Computed values

MACE-MPA-0 (machine-learned potential) gives cubic Ag6SbAsO8 (P23) (remark: doubtful: the cell and its end members may not have kept one structure) an energy relative to the composition-weighted average of Ag3AsO4 and Ag3SbO4 in their P-43n forms of 5.213 meV/atom.